ωB97X-D3(BJ) gives gaseous YPhCl2⁻ (doublet, rearranged, anion of: dichloro(phenyl)yttrium) a distance between the closest pair of yttrium and carbon atoms of 2.385 Å and a distance between the closest pair of yttrium and chlorine atoms of 2.513 Å.